* lanthanum monoxide in Fddd: r2SCAN+rVV10 mean on site force constant (La) 150 N/m, mean on site force constant (O) 105 N/m
* PdSnSe3 in C2/m: r2SCAN+rVV10 mean on site force constant (Pd) 164 N/m, mean on site force constant (Sn) 195 N/m, mean on site force constant (Se) 130 N/m
* rock-salt calcium monotelluride: HSE06 electronic permittivity 5.79, refractive index 2.41, birefringence 0.000, reflectance below the gap 0.171, electronic polarisability 9.39 Å³ per formula unit
* SrB2Se6 in Cmc21: r²SCAN powder d 5.22 pm/V, largest d with pump and harmonic polarised alike 8.19 pm/V, Miller ratio 0.052 pm/V
* Na4CdP2 in R-3m, for T = 300 K: r2SCAN+rVV10 frequency below which heat is carried (50%) 44 cm-1, frequency below which heat is carried (90%) 151 cm-1
* Ag2HgSnTeS3 in Cm, hole carriers: HSE06 + SOC Seebeck coefficient at 900 K (doping 1e+18 per cm³) -2 μV/K, Seebeck coefficient at 900 K (doping 1e+19 per cm³) 478 μV/K, Seebeck coefficient at 900 K (doping 1e+20 per cm³) 312 μV/K, Seebeck coefficient at 900 K (doping 1e+21 per cm³) 127 μV/K
* NbV2O6 in P1: r2SCAN+U and HSE06 largest shear thickness coupling k2 7.5 %, largest clamped film e31f 1.09 C/m², largest harvesting figure 5.6 GPa
* Ca3Si2O7 in P21/c: r²SCAN strongest infrared line 957 cm-1, strongest infrared line's intensity 1065 km/mol, total infrared intensity 7605 km/mol, highest polar longitudinal frequency 1057 cm-1